DFT (r2SCAN) predicts that Li$_{2}$CdSiS$_{4}$ (I$\bar{4}$) has an n-type DOS effective mass of 0.39 m_0, an effective density of states for electrons at T = 300 K of 6.2e+18 cm^-3, an energy separation to the next conduction band of 0.22 eV, an effective mass of holes of 2.0 m_0, a m$_{dh}$* of 3.9 m_0 and a valence-band effective DOS at 300 K of 1.9e+20 cm^-3.
r2SCAN+U+rVV10 gives Cs$_{2}$VIBr$_{5}$ (I4mm) an n-type DOS effective mass of 1.3 m_0, an effective density of states for electrons at T = 300 K of 3.6e+19 cm^-3, a CB1–CB2 separation within the CBM spin channel of 0.24 eV, an energy of the opposite-spin conduction band minimum above the CBM of 0.99 eV, an effective mass of holes of 1.2 m_0 and a m$_{dh}$* of 1.6 m_0.